Calculations on Eu2MgWO6 (space group I4/m) with HSE06 yield a calculated least direct gap of 1.33 eV.
Calculations on LiZrCoSn (space group F-43m) with HSE06 yield a calculated least direct gap of 2.19 eV, a calculated band gap with spin-orbit coupling of 1.50 eV and a calculated least direct gap with spin-orbit coupling of 2.14 eV.
Calculations on Li2Cr2Si4O11 (space group P-1) with r2SCAN+U yield a calculated least direct gap of 2.46 eV.
Calculations on SrMg2Bi2 (space group C2/m) with HSE06 yield a calculated least direct gap of 0.56 eV, a calculated band gap with spin-orbit coupling of 0.08 eV and a calculated least direct gap with spin-orbit coupling of 0.19 eV.
With HSE06, we obtain for CaMn(SO4)2 (space group P-3m1) a calculated least direct gap of 6.18 eV.
With r2SCAN, we obtain for SrB2S4 (space group Cccm) a calculated least direct gap of 2.75 eV.
Calculations on tristrontium tungstate (space group Cc) with HSE06 yield a calculated least direct gap of 4.60 eV, a calculated band gap with spin-orbit coupling of 4.53 eV and a calculated least direct gap with spin-orbit coupling of 4.56 eV.
With GW (G0W0@r2SCAN), we obtain for elpasolite Cs2LiLuCl6 a calculated least direct gap of 8.53 eV, a quasiparticle weight at valence top of 0.80, a quasiparticle weight at conduction bottom of 0.84, a calculated band gap with spin-orbit coupling of 8.45 eV and a calculated least direct gap with spin-orbit coupling of 8.45 eV.
Calculations on EuSnSbO6 (space group P312) with HSE06 yield a calculated least direct gap of 3.34 eV.
With HSE06, we obtain for Li2SrI4 (space group C2/m) a calculated least direct gap of 5.08 eV, a calculated band gap with spin-orbit coupling of 4.76 eV and a calculated least direct gap with spin-orbit coupling of 4.80 eV.
With HSE06, we obtain for henmilite Ca2Cu[B(OH)4]2(OH)4 (space group P-1) a calculated least direct gap of 5.26 eV.
With HSE06, we obtain for BaSmCuO2(BO3) (space group P4bm) (remark: 4f levels left out) a calculated least direct gap of 3.72 eV.
Calculations on Na2SrZn2O4 (space group C2/m) with HSE06 yield a calculated least direct gap of 3.36 eV and a calculated band gap with spin-orbit coupling of 3.30 eV.
With r2SCAN, we obtain for KGdBeF6 (space group P21/m) a calculated least direct gap of 6.80 eV.
With HSE06, we obtain for Mn(HSO4)2·H2O (space group P21/c) a calculated least direct gap of 6.32 eV.
Calculations on C12H8Br2GeN2 (space group C2/c) with r2SCAN+rVV10 yield a calculated least direct gap of 1.68 eV.